First-principles data

Ti(CH3)/TiN(100) with mixed N/Ti termination; rev-vdW-DF2; d(Ti_ads–N_surf), shortest: 1.87 Å; shortest bond from adsorbate Ti to surface Ti: 2.87 Å; d(C_ads–Ti_surf), shortest: 2.47 Å; r(Ti–C) within the adsorbate: 2.06 Å; d_max(C-H) within the adsorbate: 1.12 Å